crystal  symmetry  experiment  theory  result
Zn2CuTi6  I4/mmm  -  DFT (PBEsol)  magnetic moment 0.0 Bohr magnetons per atom
lutetium oxybromide  P4/nmm  -  DFT (r2SCAN)  volumetric mass density 7.38 g/cc; cohesive energy (E_coh) 5.97 eV per atom
Na2MnSO4F2  P-1  -  DFT (r2SCAN)  average volume per atom 13 Å3/atom
Os8Y3B6  Fmmm  -  DFT (PBE)  volumetric mass density 13.20 g/cc; E_compound − E_competing phases 40 meV per atom; cohesive energy (E_coh) 7.27 eV per atom; DOS at the Fermi level 0.67 per eV per atom
NiMg2H7  Fm-3m  -  the learned potential PET-OMATPES, at its own relaxed structure and not DFT's  volume after relaxation with a machine-learning potential only 6.66 Å3/atom; formation energy ΔE_f predicted by a machine-learned interatomic potential (MLIP) for its own relaxed structure 0.032 eV per atom; E_hull (ML potential only, no DFT relaxation) 231 meV per atom
Mo2SiS6  Aem2  -  r²SCAN+rVV10  volumetric mass density 3.34 g/cc; E_compound − E_competing phases 29 meV per atom; cohesive energy (E_coh) 4.80 eV per atom
G-phase Ni16Mn6Si7  -  -  DFT (r2SCAN)  E_form -0.5 eV per atom
AlBO3  C2/c  -  G0W0 from r²SCAN, before the exciton  computed QP gap E_g (G₀W₀, no e–h interaction) 10.14 eV
dinickel germanide  P63/mmc  Ni2Ge (Pnma): formation enthalpy = -110.1 kJ/mol, or -0.3804 eV/atom  DFT (r2SCAN)  E_form -0.2 eV per atom
cesium europium chloride  Pm-3m  -  r²SCAN+rVV10  maximum local magnetic moment 6.84 μB; magnetisation μ_0M 0.47 T; energy gain of the FM state over the most stable alternative spin configuration 1 meV per magnetic atom
Sc3AuO  Pm-3m  -  DFT (PBE)  magnetic moment 0.0 Bohr magnetons per atom
ordered GaSe0.5S0.5  P-3m1  -  DD-RSH-CAM with spin-orbit coupling  computed excess of the smallest direct bandgap over the fundamental bandgap at the DD-RSH-CAM level 0.27 eV